Simulation summary

Formula, Case, Functional, Result
gaseous ZrCl3(NMe2), name: trichloro(dimethylamido)zirconium, ωB97X-D3(BJ), shortest center-to-ligand Zr-Cl distance 2.338 angstrom; longest center-to-ligand Zr–Cl distance 2.352 angstrom; Zr-N internuclear distance 1.967 angstrom; minimum bond angle θ(Cl–Zr–Cl) 110 °; max. bond angle Cl-Zr-Cl 113 °; chlorine–zirconium–nitrogen angle 107 °
gaseous ZrCl3(OCH2CF3)⁻, "doublet, anion of: trichloro(2,2,2-trifluoroethoxo)zirconium", ωB97X-D3(BJ), shortest center-to-ligand Zr-Cl distance 2.434 angstrom; longest center-to-ligand Zr–Cl distance 2.450 angstrom; Zr-O internuclear distance 1.989 angstrom; minimum bond angle θ(Cl–Zr–Cl) 96 °; max. bond angle Cl-Zr-Cl 138 °; minimum Cl-Zr-O angle 91 °
gaseous ZrCl3(dmp), name: trichloro(3-dimethylaminopropyl)zirconium, ωB97X-D3(BJ), shortest center-to-ligand Zr-Cl distance 2.357 angstrom; longest center-to-ligand Zr–Cl distance 2.376 angstrom; Zr–C interatomic distance (central atom to ligand) 2.221 angstrom; Zr-N internuclear distance 2.412 angstrom; minimum C-Zr-Cl angle 91 °; largest C–Zr–Cl bond angle 128 °
gaseous [ZrCl4]2, -, PBE0-D3(BJ), shortest Zr–Cl bond distance between the central atom and a ligand 2.314 angstrom; maximum centre–ligand Zr–Cl bond distance 2.680 angstrom; intrinsic atomic orbital partial charge on the central zirconium 1.24 e; atoms-in-molecules (AIM) charge of the central Zr atom 2.39 e; interatomic distance between the two central atoms 4.050 angstrom
gaseous ZrCl3(NiPr2), -, PBE0-D3(BJ), shortest Zr–Cl bond distance between the central atom and a ligand 2.345 angstrom; maximum centre–ligand Zr–Cl bond distance 2.361 angstrom; interatomic distance between the central zirconium atom and the nitrogen atom of the ligand 1.967 angstrom; intrinsic atomic orbital partial charge on the central zirconium 1.27 e; atoms-in-molecules (AIM) charge of the central Zr atom 2.35 e
gaseous ZrCl3(dmp)⁻, "doublet, anion of: trichloro(3-dimethylaminopropyl)zirconium", ωB97X-D3(BJ), shortest center-to-ligand Zr-Cl distance 2.465 angstrom; longest center-to-ligand Zr–Cl distance 2.494 angstrom; Zr–C interatomic distance (central atom to ligand) 2.292 angstrom; Zr-N internuclear distance 2.486 angstrom; minimum C-Zr-Cl angle 90 °; largest C–Zr–Cl bond angle 140 °
gaseous ZrCl3(OCH2CF3)⁺, "doublet, rearranged, cation of: trichloro(2,2,2-trifluoroethoxo)zirconium", ωB97X-D3(BJ), shortest Zr–Cl distance 2.281 angstrom; Zr-O internuclear distance 1.896 angstrom
gaseous ZrCl4(CO)⁺, "doublet, cation of: carbonyltetrachlorozirconium", ωB97X-D3(BJ), shortest center-to-ligand Zr-Cl distance 2.269 angstrom; longest center-to-ligand Zr–Cl distance 2.447 angstrom; Zr-C internuclear distance 2.475 angstrom; minimum C-Zr-Cl angle 81 °; largest C–Zr–Cl bond angle 146 °; minimum bond angle θ(Cl–Zr–Cl) 64 °
gaseous ZrCl4(SMe2)⁺, "doublet, in loosely held pieces, cation of: tetrachloro(dimethyl sulfide)zirconium", ωB97X-D3(BJ), shortest Zr–Cl distance 2.286 angstrom; Zr-S internuclear distance 4.150 angstrom
gaseous Zr(CH2Ph)Cl3⁺, "doublet, rearranged, cation of: (benzyl)trichlorozirconium", ωB97X-D3(BJ), shortest Zr–Cl distance 2.300 angstrom
gaseous ZrCl3(OSiMe3)⁻, "doublet, anion of: trichloro(trimethylsiloxo)zirconium", ωB97X-D3(BJ), shortest center-to-ligand Zr-Cl distance 2.439 angstrom; longest center-to-ligand Zr–Cl distance 2.453 angstrom; Zr-O internuclear distance 1.978 angstrom; minimum bond angle θ(Cl–Zr–Cl) 98 °; max. bond angle Cl-Zr-Cl 135 °; minimum Cl-Zr-O angle 95 °
gaseous ZrCl4(AsH3), name: (arsine)tetrachlorozirconium, ωB97X-D3(BJ), shortest center-to-ligand Zr-Cl distance 2.333 angstrom; longest center-to-ligand Zr–Cl distance 2.345 angstrom; Zr-As internuclear distance 2.878 angstrom; minimum As-Zr-Cl angle 79 °; largest As–Zr–Cl bond angle 180 °; minimum bond angle θ(Cl–Zr–Cl) 100 °
gaseous ZrCl4(py)⁺, "doublet, cation of: tetrachloro(pyridine)zirconium", ωB97X-D3(BJ), shortest center-to-ligand Zr-Cl distance 2.285 angstrom; longest center-to-ligand Zr–Cl distance 2.470 angstrom; Zr-N internuclear distance 2.252 angstrom; minimum bond angle θ(Cl–Zr–Cl) 62 °; max. bond angle Cl-Zr-Cl 123 °; minimum Cl-Zr-N angle 83 °
gaseous ZrCl2(NMe2)2, name: dichlorobis(dimethylamido)zirconium, ωB97X-D3(BJ), shortest center-to-ligand Zr-Cl distance 2.374 angstrom; longest center-to-ligand Zr–Cl distance 2.387 angstrom; Zr–N interatomic distance (central atom to ligand) 1.991 angstrom; θ_Cl-Zr-Cl 113 °; minimum Cl-Zr-N angle 107 °; largest Cl–Zr–N bond angle 111 °
gaseous ZrCl3(OiPr)⁻, "doublet, anion of: trichloro(isopropoxo)zirconium", ωB97X-D3(BJ), shortest center-to-ligand Zr-Cl distance 2.448 angstrom; longest center-to-ligand Zr–Cl distance 2.460 angstrom; Zr-O internuclear distance 1.955 angstrom; minimum bond angle θ(Cl–Zr–Cl) 96 °; max. bond angle Cl-Zr-Cl 137 °; minimum Cl-Zr-O angle 96 °